Calculated properties

With r²SCAN, we obtain for L12 Pd3Sn (Pm-3m, no. 221) a heat of formation of -0.5 eV per atom.
With RPBE with the computational hydrogen electrode, we obtain for Pd3Rh/Ir/Pt(111) (ε = +2%) an overpotential for the oxygen reduction reaction of 1.26 V and a hydrogen evolution overpotential of 0.19 V.
Calculations on Li2PdPb (F-43m) with r²SCAN yield a magnetic moment per atom of 0.0 μ_B/atom.
With r2SCAN+rVV10, we obtain for SrMo2N3 (R3m, no. 160) a heat of formation of -0.7 eV per atom.
Calculations on Lu2Si2O7 (C2/m) with r²SCAN (remark: without LO-TO splitting) yield a highest-frequency Γ mode without LO–TO splitting of 1106 cm⁻¹.
Calculations on UAl4 (Imma, no. 74) with r²SCAN yield a largest local moment of 2.38 Bohr magnetons, a magnetization of 0.00 T, a magnitude of the spin polarisation of the Fermi-level density of states of 0.0 % and a min(E_non-FM) − EFM of -89 meV per magnetic atom.
Calculations on AlN: AlN with 1 B, 1 Sc and 1 H added, and 2 Al removed, in charge state −1, structure 8f839e with our DFT code (PBEsol) yield an energy referenced to the starting point of -1.32 eV.
With VASP (PBEsol), we obtain for 1000 °C-grown cubic BN (anion share 1) Be-doped to 10^19.4 cm⁻³ a thermal ionisation energy of the acceptor of 0.174 eV.